We ran SevenNet-l3i5 (machine-learned potential) on SrSnO3 [Imma] (+2% biaxial strain in the (100) plane, other dimensions held) and found that its ΔE vs. the undeformed cell is 11.51 meV per atom and its mean in-plane normal stress in the tension-positive convention is 6.391 GPa. When CaAg6Ge2 [P4/mmm] (-2% biaxial strain in the (001) plane) is calculated with SOGGA (remark: doubtful), the ΔE vs. the undeformed cell is 4.373 meV per atom. We ran r2SCAN on AgPS [Pnma] (+4.5% shear strain between [010] and [100]) and found that its ΔE vs. the undeformed cell is 0.638 meV per atom and its shear stress σs is 0.214 GPa. We ran PBEsol on Mg2ZnHgSe4 [Cm] (-1% uniaxial strain along [100]) and found that its ΔE vs. the undeformed cell is 0.507 meV per atom and its uniaxial stress (tension positive) is -0.597 GPa. We ran PBEsol on Mg2Hg3Zn2Te7 [R3m] (-2.25% biaxial strain in the (10-10) plane, other dimensions held) and found that its ΔE vs. the undeformed cell is 10.61 meV per atom and its mean in-plane normal stress in the tension-positive convention is -2.403 GPa. We ran GFN1-xTB (tight binding) on GaAlPAs [Pmm2] (+0.75% biaxial strain in the (100) plane) and found that its ΔE vs. the undeformed cell is 1.001 meV per atom and its mean in-plane normal stress in the tension-positive convention is 0.942 GPa. We ran PET-OMat-S+D3(BJ) (machine-learned potential) on Na5NpO6 [C2/m] (+0.75% biaxial strain in the (100) plane) and found that its ΔE vs. the undeformed cell is 0.551 meV per atom and its mean in-plane normal stress in the tension-positive convention is 0.917 GPa. When InGaP2 [P3m1] (+3% biaxial strain in the (0001) plane) is calculated with MACE-MPA-0 (machine-learned potential), the ΔE vs. the undeformed cell is 17.78 meV per atom and the mean in-plane normal stress in the tension-positive convention is 3.795 GPa.